{"formula": "ZnHf4P", "sg": "I422, #97", "xc": "r2SCAN", "imaginary dielectric function ε2 (interband only) at 0.5 eV": 80, "imaginary dielectric function ε2 (interband only) at 0.75 eV": 39, "imaginary dielectric function ε2 (interband only) at 1 eV": 29, "imaginary dielectric function ε2 (interband only) at 1.25 eV": 26, "imaginary dielectric function ε2 (interband only) at 1.5 eV": 19, "imaginary dielectric function ε2 (interband only) at 2 eV": 14}
{"formula": "Ga2AuPd", "sg": "C2/m, #12", "xc": "r2SCAN", "imaginary dielectric function ε2 (interband only) at 3 eV": 13, "imaginary dielectric function ε2 (interband only) at 5 eV": 6.7}
{"formula": "Al14ZnAg", "sg": "Amm2, #38", "xc": "r2SCAN", "imaginary dielectric function ε2 (interband only) at 3 eV": 6.9, "imaginary dielectric function ε2 (interband only) at 5 eV": 1.5}
{"formula": "InAg", "sg": "C2/m, #12", "xc": "r2SCAN", "imaginary dielectric function ε2 (interband only) at 3 eV": 8.1, "imaginary dielectric function ε2 (interband only) at 5 eV": 2.4}
{"formula": "TaNb3Mn4", "sg": "P4/mmm", "xc": "r2SCAN", "imaginary dielectric function ε2 (interband only) at 3 eV": 29, "imaginary dielectric function ε2 (interband only) at 5 eV": 19}
{"formula": "SnInLaCa", "sg": "Pmmm, #47", "xc": "r2SCAN", "imaginary dielectric function ε2 (interband only) at 0.5 eV": 73, "imaginary dielectric function ε2 (interband only) at 0.75 eV": 31, "imaginary dielectric function ε2 (interband only) at 1 eV": 20, "imaginary dielectric function ε2 (interband only) at 1.25 eV": 21, "imaginary dielectric function ε2 (interband only) at 1.5 eV": 19, "imaginary dielectric function ε2 (interband only) at 2 eV": 17}
{"formula": "Al3IrHf3Ge2", "sg": "P-62m, #189", "xc": "r2SCAN", "imaginary dielectric function ε2 (interband only) at 3 eV": 20, "imaginary dielectric function ε2 (interband only) at 5 eV": 13}
{"formula": "YSe", "sg": "P63/mmc", "xc": "r2SCAN", "imaginary dielectric function ε2 (interband only) at 0.5 eV": 57, "imaginary dielectric function ε2 (interband only) at 0.75 eV": 56, "imaginary dielectric function ε2 (interband only) at 1 eV": 32, "imaginary dielectric function ε2 (interband only) at 1.25 eV": 20, "imaginary dielectric function ε2 (interband only) at 1.5 eV": 19, "imaginary dielectric function ε2 (interband only) at 2 eV": 8.0}